Q: What does GGA-PBE give for Ti3W9Al4 (No. 5) (+1.6% biaxial (001) strain at constant perpendicular cell length)?
A: The computed band gap is 0.00 eV.

Q: What does GGA-PBEsol give for YSi2TaO8 (No. 119) (shear strain of +1.5% between the [001] and [110] directions)?
A: The lowest optical phonon at the zone centre (negative if imaginary) is 112.3 cm⁻¹, the mean electronic relative permittivity is 4.191 and the long-wavelength refractive index (mean over directions) is 2.047.